DFT results

At the r²SCAN+rVV10 level, C4H8N2OS (P21/c) shows an energy separation ΔE to the next valence band of 0.00 eV.
At the r²SCAN+rVV10 level, C10H16B2Cl6P2 (Cmc21) shows an occupied Cl 3p band centre relative to the VBM of -1.70 eV.
According to r2SCAN meta-GGA, La3ScSn2 (Immm) has a La-projected spin moment magnitude from a calculation with spin-orbit coupling of 0.24 Bohr magnetons, a Sc-projected spin moment magnitude from a calculation with spin-orbit coupling of 0.44 Bohr magnetons and a total spin moment (SOC included) of 2.28 μB per formula unit.
At the r2SCAN meta-GGA level, La2W3O12 (C2/c) shows an average atomic basin volume of lanthanum from Bader analysis of 18.2 Å3, an average atomic basin volume of tungsten from Bader analysis of 10.2 Å3 and an average atomic basin volume of oxygen from Bader analysis of 15.6 Å3.
According to r2SCAN meta-GGA, Mn4Co5Zn (P4/mmm) has a maximum local spin magnetic moment μ_spin within a sphere of 3.02 Bohr magnetons.
According to r²SCAN+U, RbNpV2O8 (C2/m) has a net spin moment of 0.17 Bohr magnetons per atom.
At the r²SCAN+U level, CrVO4 (C2/m) shows an electron effective mass m* of 2.70 m₀.
At the r2SCAN meta-GGA level, AgGe2BO6 (C2/c) shows a principal component of the electric field gradient at the boron site of -0.182 ×10²¹ V/m², an EFG asymmetry (B) of 0.97, a magnitude of the B quadrupole coupling constant of 0.179 MHz and a highest B NQR frequency of 0.103 MHz.
According to r2SCAN meta-GGA, VCo7 (Fm-3m) has a net spin moment of 1.22 Bohr magnetons per atom.
According to r2SCAN meta-GGA, terlinguaite (Hg2OCl) has a bulk modulus K of 55 GPa.
At the r²SCAN+rVV10 level, In3GaBi (P21/m) shows a single-crystal elastic constant C46 of -8.7 GPa.
According to HSE06 hybrid DFT, NpZrS4 (C2/m) has a computed band-gap energy of 2.22 eV.
According to r²SCAN+U, ScUO4 (P21/c) has a ratio of bulk to shear moduli (K/G) of 2.31, a speed of longitudinal sound waves of 6.04 km/s, a transverse speed of sound of 3.16 km/s, a v_m of 3.54 km/s, a characteristic Debye temperature Θ of 441 K and a minimal lattice thermal conductivity (k_min) of 1.2 W/(m·K).
At the r²SCAN+rVV10 level, C6H8F5NS (P-1) shows a density of states effective mass for electrons of 7.8 m₀, a N_C (300 K) of 5.5e+20 cm⁻³, an E_CB2 − E_CB1 of 0.19 eV, an effective mass (holes) of 43 m₀, a hole density-of-states effective mass of 17 m₀ and an effective valence band density of states (300 K) of 1.7e+21 cm⁻³.
According to r2SCAN meta-GGA, Hf5Mn4Rh (P4/mmm) has a principal component of the electric field gradient at the rhodium site of -5.69 ×10²¹ V/m² and an EFG asymmetry (Rh) of 0.00.
At the r2SCAN meta-GGA level, Pd6Zn5As (Immm) shows a plasma frequency of 4.60 eV, a root-mean-square Fermi velocity of 5.97 ×10⁵ m/s, a product of electrical resistivity ρ and carrier mean free path λ of 14.6 ×10⁻¹⁶ Ω m², a lowest plasma frequency ω_p of 3.32 eV, a largest principal plasma frequency of 5.28 eV and a product of bulk resistivity and mean free path (ρ_0λ) along the optimal axis of 11.3 ×10⁻¹⁶ Ω m².